DFT results

1. Li2HgSiO4 in Pmn21: r2SCAN+rVV10 modulus of elasticity in shear 42 GPa, tensile modulus 109 GPa
2. ScIr<sub>3</sub>B<sub>2</sub>(10-10) slab in #191: RPA, on RPBE's structures H adsorption energy (RPA) -0.92 eV
3. AuGaS<sub>2</sub> in #156: DFT-r2SCAN net spin moment 0.00 μB/atom
4. Ag4Ga3Al(SO4)8 in C2/m: r2SCANh V/N 12.2 Å3/atom
5. EuO in Fm-3m, (110) surface: r2SCAN+rVV10 γ<sub>surf</sub> 1.17 J/m^2
6. Ba<sub>2</sub>Rh<sub>2</sub>Pb(110) slab in #15: DFT-r2SCAN E<sub>vac</sub> − E<sub>F</sub> 2.01 eV
7. CaRh<sub>6</sub>GeAs<sub>3</sub> in #187: DFT-r2SCAN formation energy per atom -0.73 eV per atom
8. Bi<sub>6</sub>TeO<sub>12</sub>(11-20) slab in #148: r2SCAN+rVV10 depth of the valence band maximum below the vacuum level in semilocal DFT 5.10 eV, electron affinity χ from a semilocal functional 2.27 eV
9. Mg3Al14O24 in Cm, (010) surface: DFT-r2SCAN γ<sub>surf</sub> 1.95 J/m^2
10. SnBrCl in Pnma: evGW0 theoretical band gap E<sub>g</sub> 4.30 eV
11. Ni7PdSi8 in P-1, (11-2) surface, no spin: DFT-r2SCAN γ<sub>surf</sub> 1.74 J/m^2
12. BaCu2SnS4 in P3121, (10-13) surface: r2SCAN+rVV10 (remark: may be polar) γ<sub>surf</sub> 0.69 J/m^2
13. InSbO<sub>4</sub> in #13, non-spin-polarized: DFT-r2SCAN formation energy per atom -1.71 eV per atom
14. YAg<sub>4</sub>Al<sub>2</sub>(211) slab in #139: DFT-r2SCAN E<sub>vac</sub> − E<sub>F</sub> 4.06 eV
15. Al2W3O12 in Pbcn: DFT-r2SCAN modulus of elasticity in shear 42 GPa, tensile modulus 100 GPa
16. Pb8ZrTi7O32 in Fmm2: DFT-HSE06 net spin moment 0.00 μB/atom